DFT results

| Formula | System | Functional | Lowest Ti–Cl Wiberg bond index | max. WBI(Ti–Cl) | WBI(Ti–O_oxo) | WBI(Ti–OH) |
|---|---|---|---|---|---|---|
| TiOCl3(OH)²⁻ (aq) | distorted square pyramidal, singlet | ωB97M-V/SMD//B3LYP-D4 with no outer waters | 0.51 | 0.58 | 1.84 | 0.71 |